When the reaction HfCl4 → HfCl3* + Cl* (dissociative adsorption) on bare rutile SnO2(110) (cell cross-section 1.29 nm² parallel to the surface) is calculated with r²SCAN+rVV10 (remark: sensitive to the slab's thickness; the saddle may be that of another motion), the R(Hf-O) in the transition-state geometry, new bond is 2.07 Å, the R(Cl-Sn) in the transition-state geometry, new bond is 2.37 Å, the TS bond length of the Hf–Cl bond that is cleaved is 3.24 Å and the lower limit of the transition-state imaginary frequency is 29 cm⁻¹.
When the reaction Hf(MeCp)2Me(OMe) → Hf(MeCp)2(OMe)* + Me* (opening one of the surface's Si-O bonds; Hf(MeCp)2Me(OMe) = methoxo(methyl)bis(methylcyclopentadienyl)hafnium) on amorphous SiO2 with 4.1 Si-CH3 per nm² (1.45 nm² cell) is calculated with r²SCAN+rVV10 (remark: one patch of a glass that a learned potential made; the slab may have a lower form), the Hf–O separation at the saddle point for the bond that forms is 2.40 Å, the C–Si separation at the saddle point for the bond that forms is 2.24 Å, the dTS(Hf–C) of the bond cleaved in the reaction is 2.53 Å, the dTS(O–Si) of the bond cleaved in the reaction is 1.69 Å, the lower limit of the transition-state imaginary frequency is 138 cm⁻¹ and the zero-point energy difference between the transition state and the separated reactants is 0.07 eV.
When the reaction HfCpCl3 → Hf(C5H5)Cl2* + Cl* (HfCpCl3 = trichloro(cyclopentadienyl)hafnium) on amorphous HfO2 with 6.7 OH per 100 Å² of surface (cell footprint 1.19 nm²) is calculated with r²SCAN+rVV10 (remark: one patch of a glass that a learned potential made), the Hf–O separation at the saddle point for the bond that forms is 2.07 Å, the Cl–Hf separation at the saddle point for the bond that forms is 2.87 Å, the dTS(Hf–Cl) of the bond cleaved in the reaction is 3.63 Å and the lower limit of the transition-state imaginary frequency is 68 cm⁻¹.
When the reaction HfCp(NMe2)3 → Hf(C5H5)(NMe2)2* + NMe2* (HfCp(NMe2)3 = (cyclopentadienyl)tris(dimethylamido)hafnium) on amorphous TiO2 with 4.1 OH per 100 Å² of surface (cell footprint 1.46 nm²) is calculated with r²SCAN+rVV10 (remark: one patch of a glass that a learned potential made), the Hf–O separation at the saddle point for the bond that forms is 2.12 Å, the N–Ti separation at the saddle point for the bond that forms is 1.99 Å, the dTS(Hf–N) of the bond cleaved in the reaction is 2.94 Å and the lower limit of the transition-state imaginary frequency is 41 cm⁻¹.
We ran r²SCAN+rVV10 on the reaction Hf(MeCp)2Me(OMe) → Hf(MeCp)2Me* + OMe* (Hf(MeCp)2Me(OMe) = methoxo(methyl)bis(methylcyclopentadienyl)hafnium) on clean TiN(100) (cell footprint 1.16 nm²) and found that its dTS(Hf–O) of the bond cleaved in the reaction is 3.51 Å and its lower limit of the transition-state imaginary frequency is 128 cm⁻¹.
We ran r²SCAN+rVV10 on the reaction Hf(NMe2)4 → Hf(NMe2)3* + NMe2* (dissociative adsorption) on bare β-Ga2O3(010) (1.37 nm² cell) (remark: the saddle may be that of another motion) and found that its R(Hf-O) in the transition-state geometry, new bond is 2.00 Å, its R(N-Ga) in the transition-state geometry, new bond is 1.88 Å, its TS bond length of the Hf–N bond that is cleaved is 4.07 Å and its lower limit of the transition-state imaginary frequency is 55 cm⁻¹.
We ran r²SCAN+rVV10 on the reaction Hf(OiPr)4 → Hf(OiPr)3* + OiPr* (Hf(OiPr)4 = tetraisopropoxohafnium) on pristine Mo(110) (cell footprint 1.54 nm²) and found that its dTS(Hf–O) of the bond cleaved in the reaction is 2.82 Å and its lower limit of the transition-state imaginary frequency is 158 cm⁻¹.
When the reaction Hf(OiPr)4 → Hf(OiPr)3* + OiPr* (with further changes of bonds; Hf(OiPr)4 = tetraisopropoxohafnium) on Cu2O(100) with a bridging OH density of 5.6 nm⁻², as a model of the native oxide on Cu (cell footprint 1.43 nm²) is calculated with r²SCAN+rVV10 (remark: crowded by its periodic images), the Hf–O separation at the saddle point for the bond that forms is 2.04 Å, the O–Cu separation at the saddle point for the bond that forms is 1.84 Å, the dTS(Hf–O) of the bond cleaved in the reaction is 3.10 Å and the lower limit of the transition-state imaginary frequency is 34 cm⁻¹.
When the reaction HfCp(OMe)3 → Hf(C5H5)(OMe)2* + OMe* (HfCp(OMe)3 = (cyclopentadienyl)trimethoxohafnium) on pristine Co(0001) (cell footprint 0.84 nm²) is calculated with r²SCAN+rVV10 (remark: crowded by its periodic images), the dTS(Hf–O) of the bond cleaved in the reaction is 3.01 Å and the lower limit of the transition-state imaginary frequency is 125 cm⁻¹.
We ran r²SCAN+rVV10 on the reaction Hf(MeCp)2Me2 → Hf(MeCp)2Me* + Me* (Hf(MeCp)2Me2 = dimethylbis(methylcyclopentadienyl)hafnium) on model native oxide of W: a-WO3, 4.1 OH nm⁻² (cell footprint 1.46 nm²) (remark: one patch of a glass that a learned potential made) and found that its Hf–O separation at the saddle point for the bond that forms is 2.21 Å, its C–W separation at the saddle point for the bond that forms is 2.76 Å, its dTS(Hf–C) of the bond cleaved in the reaction is 2.42 Å and its lower limit of the transition-state imaginary frequency is 146 cm⁻¹.